First-principles data

crystal & system & method & final-state length of the newly formed Si–Br bond [Å] & final-state length of the newly formed Si–H bond [Å] \\
\hline
Si(111) surface with each topmost Si atom capped by a single OH & etch step (*Si)3Si(OH) + HBr(g) → (*Si)2SiBr(OH) + *SiH (HBr breaking the Si-Si back bond), simulation cell of 1.15 nm² & r²SCAN+rVV10 & 2.27 & 1.49 \\